CdAl2HfO6 (P-3m1, #164)
functional: PBE
lowest optical phonon at the zone centre (negative if imaginary): 74.20 cm⁻¹
mean electronic relative permittivity: 4.289

L12 Ni3Pd (Pm-3m)
functional: MEAM (force field)
lowest optical phonon at the zone centre (negative if imaginary): 170.2 cm⁻¹